DFT results

| Crystal | System | Theory | Isotropic ¹³C hyperfine coupling constant [MHz] | Anisotropic ¹³C HFC A_aniso (A∥ = A_iso + 2A_aniso) [MHz] | ∫(ρ↑ − ρ↓) dV over the atom's Voronoi cell [electrons] |
|---|---|---|---|---|---|
| 4H-silicon carbide | Zn(Si) center, 4H polytype, charge +1, spin 3/2, on the hexagonal site of Si, about C3v symmetry, nucleus: C with 4 Si at 1.88 to 1.90 Å, 2.95 Å from the atom with the most spin, mean of 3 alike | PBEsol on HSE06 geometries | 1.92 | 1.43 | 0.047 |